Simulation summary

GeC, sheet, two layers, turned 180°, C over a hollow by GFN1-xTB (tight binding) → adhesion energy between the two layers 0.170 J/m2
zinc-blende gallium mononitride by r2SCAN meta-GGA → hole effective mass m_h* harmonically averaged over directions 0.380 m_0; vs lab value: GaN (P63mc): hole mass = 0.6 m_e (density-of-states)
cubic perovskite CsCdF3 (space group Pm-3m) by DFT-LDA → E_form -2.59 eV/atom
hexagonal Ta2MoWN4 (space group P-6m2), 2 + 2 superlattice by GGA-PBEsol → electronic DOS in a window of about ±0.4 eV centered on the Fermi energy 0.392 states/eV per atom
orthorhombic CoNiGeSi (space group Pmm2) by GGA-PBEsol → electronic DOS in a window of about ±0.4 eV centered on the Fermi energy 0.479 states/eV per atom
tetragonal Ru2Co3Ni3 (space group P-4m2) by GGA-PBEsol (remark: doubtful: it includes the strain energy of another functional's geometry) → E_form 0.18 eV/atom
trigonal In3GaTe2SeS (space group P3m1), 3 + 3 superlattice by HSE06@PBE (remark: doubtful: a single step from semilocal orbitals may not be sound here) → computed E_gap 0.46 eV
trigonal PdTeSe (space group P3m1) by DFT-LDA → electronic DOS in a window of about ±0.4 eV centered on the Fermi energy 0.427 states/eV per atom
orthorhombic CaLaPbSn5 (space group Pmm2), 1 + 1 superlattice by PET-OMat-S (machine-learned potential) → bulk modulus K 47 GPa
hexagonal SrLaGe4 (space group P6/mmm), 1 + 1 superlattice by PET-OMAD-S (machine-learned potential) → cell volume per atom 24.1 A^3/atom
trigonal AlBN2 (space group P3m1) by HSE06@PBE → computed E_gap 5.55 eV
trigonal MoWSi2C4 (space group P3m1), 1 + 1 superlattice by GGA-PBEsol → cell volume per atom 11.5 A^3/atom
Nb2CO (space group R-3m) by GGA-PBE → computed E_gap 0.00 eV
tetragonal PtAu (space group P4/mmm), 1 + 1 superlattice by GGA-PBE → cell volume per atom 16.7 A^3/atom
PdNiTe2Se2 (space group P2), 2 + 2 superlattice by PET-OMat-S (machine-learned potential) → E_form -0.27 eV/atom
tetragonal CoNiAg2Cu4 (space group P4/mmm), 1 + 1 superlattice by SevenNet-0 (machine-learned potential) (remark: not the ground state) → arithmetic mean of the Voigt and Reuss shear moduli 26.89 GPa, Hill Young's modulus E_H 75.27 GPa